- ScZr2Zn3 [P4/mmm], (110) surface, 9.3 Å film: DFT (PBEsol) electron work function 4.04 eV
- TaTiSi2, slab model of the (11-20) surface, about 7 Å thick ({110} on the underlying cubic axes), with Ge for the outermost Si: vdW-DF-cx electron work function 4.67 eV
- CrIrNi, slab model of the (010) surface, about 8 Å thick (on the ordered crystal's own axes), with Mn for the outermost Cr: DFT (PBEsol) (remark: doubtful) electron work function 5.16 eV
- W2IrRh [I4/mmm, #139], (100) surface plane, 9.7 Å film: DFT-LDA electron work function 4.97 eV
- ScCoCuIn [F-43m, #216], (110) surface plane, 4.4 Å film: HSE06 hybrid DFT (remark: doubtful) electron work function 3.52 eV
- AgCu4Al3 [P3m1, #156], (11-20) surface plane, 6.8 Å film: BEEF-vdW electron work function 4.52 eV
- Au6CuAl2 [Fmmm], (010) surface, 11.2 Å film: r2SCAN+D3(BJ)-ATM electron work function 4.60 eV
- SrAl2H2, slab model of the (11-20) surface, about 14 Å thick: HSE06 hybrid DFT electron work function 3.81 eV